First-principles data

compound & space group & functional & remark & mixing enthalpy with respect to Imm2 MgCdHgTe$_{3}$ and Imm2 MgCdZnTe$_{3}$ [meV atom⁻¹] \\
\hline
HgZnCd$_{2}$Mg$_{2}$Te$_{6}$ & C2, #5 & LDA+U & doubtful: it includes the strain energy of another functional's geometry & -2.492 \\